Compound & System & Method & Remark & Magnetic moment per atom [μB per atom] \\
\hline
(100)-oriented stannite Cu$_2$FeSnS$_4$ surface & 13.5 Å thick & HSE03 & not the ground state & 0.50 \\